Computed values

| crystal | theory | remark | migration barrier of the pair of substitutional Cl and a vacancy on Cu sites (along [310]) [eV] | migration barrier of the pair of substitutional Cl and a vacancy on Cu sites (along [-130]) [eV] |
|---|---|---|---|---|
| Cl transport along the Σ5 (001) twist grain boundary in fcc Cu | RPBE | the same calculation in r2SCAN missed its lab check | 0.80 | 0.80 |